[HSE06] 4H-SiC [P63mc], interstitial H next to interstitial H, 4H polytype, charge -1, spin 1/2, about C1 symmetry, nucleus: H with 4 Si at 1.79 to 1.83 Å, part of the defect, 3.81 Å from the atom with the most spin (remark: this charge is never the stable one): isotropic ¹H hyperfine coupling a = 18.1 MHz, axial ¹H hyperfine coupling b (A∥ = a + 2b) = 1.11 MHz, net spin on the atom (in its Voronoi cell) = 0.009 electrons, net s spin on the atom (in its PAW sphere) = 0.005 electrons